Computed values

Within HSE06-D3(BJ)//r2SCAN+rVV10, the reaction O-H* + Hf(NEt2)4 → O-Hf(NEt2)3* + HNEt2 (first ligand exchange) on hydroxylated monoclinic HfO2(-111), with 2.3 terminal OH and 2.3 bridging OH per nm² (1.31 nm² cell) (remark: not checked against measurements) is found to have a reactant adsorption energy (negative if bound) of -2.31 eV, an energy of the separated products relative to the separated reactants of -2.84 eV, an overall reaction energy at the best site found, separated reactants to separated products of -3.21 eV and a reaction energy ΔE, separated reactants → adsorbed products (before desorption) of -2.50 eV.
The etch step H2O2(g) → H2O (near the surface, with no covalent bond to it) + O (on its neighbour Si and the site's own Ge), with the surface's Si-Ge (the named bond) parted (the first reaction of H2O2 near the Ge-Si dimer bond of (*Ge)2(*SiH)GeH) on Si0.5Ge0.5(100)-(2×1), with one H on each dimer atom (1.22 nm² cell) was studied in r2SCAN+rVV10 (remark: not checked against measurements; one random arrangement of the alloy), where its reactant adsorption energy before reaction (negative means binding) equals -0.26 eV and its reaction energy referenced to the separated reactants equals -4.78 eV.
Within r2SCAN+rVV10, the etch step (*Si)SiF3 + HF(g) → *SiH + SiF4(g) (HF breaking the last Si-Si back bond; once the site has reacted with 2 HF) on H-terminated Si(111) with one H per top-layer Si atom (surface area of 1.15 nm² per cell) (remark: not checked against measurements) is found to have a reactant adsorption energy before reaction (negative means binding) of -0.25 eV, a ΔE (separated reactants → separated products) of -1.73 eV, a reaction energy before product desorption, relative to the separated reactants of -2.02 eV and an energy of the desorbed gaseous product relative to its adsorbed state of 0.29 eV.
The etch step (*O)2SiF(OH) + HF(g) → (*O)SiF2(OH) + *OH (HF breaking the Si-O back bond) on amorphous SiO2 with 4.1 OH per nm² (at a site where one Si atom starts bonded to F at 1.59, O at 1.59, O at 1.61, O at 1.63 Å, 1.45 nm² cell) was studied in r2SCAN+rVV10 (remark: not checked against measurements; one patch of a glass that a learned potential made; one site of one small amorphous model; the reference surface relaxed to a lower form; the surface is metastable, as it has a lower form), where its reactant adsorption energy before reaction (negative means binding) equals -0.79 eV, its reaction energy referenced to the separated reactants equals -0.42 eV and its product energy relative to the isolated reactants, at the most favourable site found equals -0.73 eV.